DFT results

cubic Ti4P3 (I-43d, No. 220) / DFT-r2SCAN / average volume of titanium atoms by Bader partitioning 10.1 Å³ / average volume of phosphorus atoms by Bader partitioning 20.4 Å³
monoclinic Ba3NSe (C2/c, No. 15) / r²SCAN+rVV10 / average volume of barium atoms by Bader partitioning 35.1 Å³ / average volume of nitrogen atoms by Bader partitioning 22.4 Å³ / average volume of selenium atoms by Bader partitioning 45.8 Å³
monoclinic Ba3CuFe2O9 (C2/m, No. 12) / r²SCAN+U / average volume of barium atoms by Bader partitioning 20.2 Å³ / average volume of copper atoms by Bader partitioning 8.6 Å³ / average volume of iron atoms by Bader partitioning 6.9 Å³ / average volume of oxygen atoms by Bader partitioning 11.8 Å³
monoclinic RbCdSnBr5 (C2/c, No. 15) / r²SCAN+rVV10 / average volume of rubidium atoms by Bader partitioning 30.1 Å³ / average volume of cadmium atoms by Bader partitioning 21.6 Å³ / average volume of tin atoms by Bader partitioning 23.8 Å³ / average volume of bromine atoms by Bader partitioning 42.5 Å³